{"formula": "NiVO4", "sg": "C2/m", "case": "(001) surface, 12.0 Å film", "xc": "r2SCAN meta-GGA", "density of states within about 0.2 eV of the Fermi level [states/eV per atom]": 0.177, "spin polarisation near the Fermi level [%]": 86.95, "largest spin moment on one atom [μB]": 0.972}
{"formula": "TaNiGa", "sg": "P-62m", "xc": "BEEF-vdW", "density of states within about 0.2 eV of the Fermi level [states/eV per atom]": 0.472}